Ni at the Σ3(111)[1-10] symmetric tilt CTB of fcc Rh, Rh-site substitution, solute areal density 1.33 nm⁻² by r²SCAN (remark: the functionals differ on the solute's moment) → magnetic moment of the Ni solute 0.92 μB